Computed values

crystal & space group & case & functional & remark & average volume per atom [Å^3/atom] \\
\hline
Zr3Bi2Sb (zirconium bismuth antimonide) & Cmcm, No. 63 & - & r2SCAN & - & 24.8 \\
IrIn2BiO8 (iridium indium bismuth oxide) & Cmmm, No. 65 & under biaxial strain of +1.6% in the (001) plane & r2SCAN & - & 13.1 \\
ScPt2Zn2 & P4/mmm & - & PBEsol & - & 16.5 \\
C6H16B2Cl4N2 & P-1, No. 2 & - & r2SCAN+D3(BJ) & - & 9.8 \\
intermetallic ScHfAl4 & F-43m, No. 216 & - & PET-OMAD-S (machine-learned potential) & - & 17.3 \\
intermetallic La2Rh2PdSn3 & Amm2, No. 38 & under biaxial strain of +2% in the (001) plane & SevenNet-l3i5 (machine-learned potential) & - & 24.1 \\
LiAgAl2Sn2Se8 & Imm2 & +1% uniaxial strain along [001] & PET-OMat-S (machine-learned potential) & - & 24.4 \\
CaVF5 (calcium vanadium fluoride) & Immm, No. 71 & - & r2SCAN & not the ground state & 14.9 \\
MgLa3N (magnesium lanthanum nitride) & Pmmm, No. 47 & under biaxial strain of -1% in the (010) plane & r2SCAN & - & 27.8 \\
intermetallic Sc2Au2Cd3 & R-3m, No. 166 & under biaxial strain of -1.2% in the (0001) plane & r2SCAN & - & 20.3 \\
HfScAl & P63/mmc & - & PBEsol & - & 19.8 \\
intermetallic PdAg3Au3In5 & P3m1, No. 156 & - & SG4 & - & 21.1 \\